Computed values

When a C atom (in a molecule with no bond to the surface; bonded to 2 O and C) of intact adsorbed acetic acid on TMS-functionalized α-cristobalite SiO2(101) with 2.4 O-TMS and 2.4 OH per nm² (coverage = 0.61/nm2) is calculated with r2SCAN ΔSCF on r2SCAN+rVV10 geometries (remark: not checked against measurements; one of several forms of this termination; at best metastable, as a reacted form is lower; less sure, as electrons probably drifted into a level that the hole pulls down), the C 1s CLS vs. the C site with 2 O and one C as bonded neighbors in gas-phase AcOH is -1.04 eV and the C 1s final-state shift vs. C with 2 O and one C as nearest neighbors in AcOH vapor is -1.22 eV.